Calculated properties

Crystal & System & Method & Remark & Result \\
\hline
amorphous HfO$_{2}$ sandwiched between TiN(001) electrodes with 5.2 additional O atoms/nm² & Hf atom (bonded to 7 O at 2.04 to 2.35 Å; 2.8 Å from the defect's centre; 3.5 Å into the amorphous HfO2 from the electrode's outer plane) at H on O's site (2.6 Å into the amorphous HfO2 from the electrode's outer plane) in a stack & PBEsol ΔSCF on r2SCAN geometries & atoms' shifts narrowly missed their lab check; one small model of the interface; the stack has a lower, rebuilt form; atoms move off their sites; a final state screened by an electron from the metal, up to 1 eV under the poorly screened one; the shift's zero is unsure by a few tenths of an eV; the frozen core made Hf's shifts 21% too large in test molecules & E$_{B}$(Hf 4f) − ⟨E$_{B}$⟩(Hf 4f in defect-free amorphous HfO$_{2}$, 3–5.5 Å from the metal) 0.48 eV; frozen-orbital (initial-state) contribution to the Hf 4f BE shift relative to the mean line of defect-free amorphous HfO$_{2}$ at 3–5.5 Å from the metal 0.67 eV; final-state relaxation contribution to the Hf 4f BE shift relative to the average for atoms 3 to 5.5 Å from the metal in pristine amorphous HfO$_{2}$ -0.19 eV \\
zircon-type HfSiO$_{4}$ & yttrium-on-hafnium substitution, charge -1, atom: Hf with 8 O at 2.09 to 2.33 Å, 3.6 Å from the defect & HSE06 ΔSCF on r2SCAN geometries & such values missed their lab check, which had only other elements; the frozen core may make Hf's shifts 10 to 20% too large & ΔBE(Hf 4f) vs. defect-free bulk -0.34 eV \\
baddeleyite-type HfO$_{2}$ & complex of a zirconium-on-hafnium substitution and an oxygen self-interstitial, charge 0, on the O site with 3 Hf at 2.04 to 2.14 Å, atom: Hf with 8 O at 2.05 to 2.43 Å, 2.4 Å from the defect & PBEsol ΔSCF on r2SCAN geometries & such values missed their lab check, which had only other elements; the frozen core may make Hf's shifts 10 to 20% too large & ΔBE(Hf 4f) vs. defect-free bulk 0.20 eV \\